First-principles data

## Ga14Se7Bi2Te12 (space group P1), near pair
WC results
remark: doubtful: it includes the strain energy of another functional's geometry
pair interaction energy (negative = attractive): -0.196 eV

## (1 0 0) InZnAu2Ba surface (space group I-4m2), 6.7 Å thin film
vdW-DF3-opt2 results
work function Φ: 3.62 eV

## (11-20) Zr2MgN surface (space group R3m), 9.8 Å thin film
LDA results
remark: doubtful: it includes the strain energy of another functional's geometry
surface energy σ: 1.79 J m-2

## U2Fe2Sn (space group P4/mbm), In substituting for Sn, 16.7% In
PBEsol results
remark: doubtful: the average over energy may be far from the value at the Fermi level itself, and can even change the other way
mean density of states in a window of roughly ±0.4 eV centred on EF: 1.358 states/eV per atom

## CuIrIn4 (space group P4/mmm)
r2SCAN+D3(BJ)-ATM+SOC results
volume: 20.9 Å3/atom

## In7PAsSb5 (space group P1), neutral arsenic antisite on the antimony site (As_Sb) (site 3 of 5), 28-atom cell, μi = μi(pure element)
mBEEF results
remark: doubtful: it includes the strain energy of another functional's geometry
defect formation energy: -0.20 eV

## ScIn5N6 (space group P31m), C substituting for N (site 2 of 3), 1 in 18
PBEsol results
calculated largest gap near EF: 0.247 eV
calculated energy of the lowest unoccupied state relative to the highest occupied state: 0.247 eV

## (0 0 1) InRbPo surface (space group Cmcm), 13.8 Å thin film
HSE06 results
conduction band minimum below the vacuum level: 2.85 eV

## VInCGe (space group R3m), freestanding sheet, 1 ML
r2SCAN+rVV10 results
remark: doubtful
work function Φ: 3.92 eV

## VTc (space group Pm-3m), (110) surface, 4.2 Å film
PBEsol results
mean density of states in a window of roughly ±0.2 eV centred on EF: 1.159 states/eV per atom

## (10-10) In2AuNi surface (space group P-3m1), 3.6 Å thin film
PBEsol+DMFT results
maximum dynamically screened moment of a d shell in the paramagnetic state: 0.100 μ_B
largest instantaneous d-electron local moment: 0.955 μ_B
mass enhancement m*/m: 1.193

## (11-20) MoCo2Si3 surface (space group R3m), 7.6 Å thin film
MACE-MPA-0 (machine-learned potential) results
surface energy σ: 1.83 J m-2